Simulation summary

- AuInTe2, neutral Au vacancy in a sheet, 32-atom cell: HSE distance between the outermost atomic planes 3.760 Å, mean outward displacement of first-shell atoms from the defect site -0.886 Å, maximum host-atom displacement Δr$_{max}$ 0.900 Å
- Ag$_{3}$Au$_{2}$, slab model of the (0001) surface, film thickness ~12 Å, {111}-oriented with respect to the parent cubic axes, Li in place of the outermost Ag: GGA-PBEsol (remark: doubtful) distance between the outermost atomic planes 8.752 Å, substituent–host nearest-neighbor distance in the film 2.596 Å
- Ge$_{2}$PtS$_{2}$Te$_{2}$, neutral Ge vacancy in a sheet, simulation box of 35 atoms: r²SCAN distance between the outermost atomic planes 6.160 Å, mean outward displacement of first-shell atoms from the defect site 0.040 Å, maximum host-atom displacement Δr$_{max}$ 0.751 Å
- ordered HfS$_{1.5}$Te$_{0.5}$, neutral S vacancy (site 1 of 3) in a sheet, simulation box of 36 atoms: r²SCAN distance between the outermost atomic planes 3.329 Å, mean outward displacement of first-shell atoms from the defect site 0.417 Å, maximum host-atom displacement Δr$_{max}$ 0.426 Å
- TlHBr$_{2}$, slab model of the (100) surface, ≈7-Å-thick layer with the outermost Br substituted by I, indices in the ordered crystal's lattice basis: GGA-PBEsol distance between the outermost atomic planes 6.891 Å, substituent–host nearest-neighbor distance in the film 1.750 Å
- mercury(II) selenide, neutral Se vacancy in a sheet, simulation box of 32 atoms: r²SCAN distance between the outermost atomic planes 2.923 Å, mean outward displacement of first-shell atoms from the defect site -0.245 Å, maximum host-atom displacement Δr$_{max}$ 0.694 Å
- Sn$_{2}$TiS$_{6}$, vanadium substitutional on Sn in a sheet, with 25% vanadium: r²SCAN distance between the outermost atomic planes 2.897 Å, mean distance between the dopant and its 6 nearest neighbours 2.415 Å, change in the in-plane area per atom -2.943 %
- SnSSe, neutral S-on-Se antisite in a sheet, simulation box of 24 atoms: HSE distance between the outermost atomic planes 3.188 Å, mean outward displacement of first-shell atoms from the defect site -0.010 Å, maximum host-atom displacement Δr$_{max}$ 0.028 Å
- WMoSSe3, neutral Se vacancy (site 2 of 3) in a sheet, 36-atom cell: HSE distance between the outermost atomic planes 3.506 Å, mean outward displacement of first-shell atoms from the defect site -0.045 Å, maximum host-atom displacement Δr$_{max}$ 0.132 Å
- ordered Hf$_{0.8}$Zr$_{0.2}$S$_{0.2}$Te$_{1.8}$, neutral Te vacancy (site 4 of 9) in a sheet, simulation box of 30 atoms: GGA-PBEsol distance between the outermost atomic planes 4.143 Å, mean outward displacement of first-shell atoms from the defect site 0.392 Å, maximum host-atom displacement Δr$_{max}$ 0.432 Å
- MnAsS$_{4}$, neutral Mn vacancy in a sheet, simulation box of 36 atoms: r²SCAN distance between the outermost atomic planes 2.875 Å, mean outward displacement of first-shell atoms from the defect site 0.197 Å, maximum host-atom displacement Δr$_{max}$ 0.214 Å
- TiMo4S8Se2, neutral Ti-on-Mo antisite (site 2 of 4) in a sheet, 30-atom cell: r²SCAN distance between the outermost atomic planes 3.318 Å, mean outward displacement of first-shell atoms from the defect site 0.009 Å, maximum host-atom displacement Δr$_{max}$ 0.096 Å